Ca2PCl in No. 227
functional: HSE
average volume per atom: 25.8 Å^3/atom

Na2La2Cu(BO3)3 in No. 38
functional: HSE
calculated band gap: 3.80 eV

WPt in No. 10
functional: GGA-PBEsol
formation energy: -0.16 eV/atom

ScSbO4 in P2/c
functional: r²SCAN+rVV10
shear modulus: 103 GPa
Young's modulus E: 264 GPa